Computed values

Crystal, Space group, Case, Method, D(E) averaged from about 0.4 eV below to about 0.4 eV above EF [states/eV per atom]
N6 Sc1 Ti5, "C2/m, #12", at 2 GPa, mTASK, 0.338